{"formula": "trigonal TiNbS3Te", "sg": "P3m1, No. 156", "xc": "rVV10", "calculated density [g/cm^3]": 4.634, "nearest-neighbor distance averaged over all atoms [Å]": 2.536, "lattice parameter a [Å]": 3.455, "lattice constant c [Å]": 12.64, "Ti-site bond length averaged over the 3 nearest neighbours [Å]": 2.398}
{"formula": "RhPtAl2", "sg": "Cmmm", "xc": "r2SCAN", "volume [Å^3/atom]": 13.8}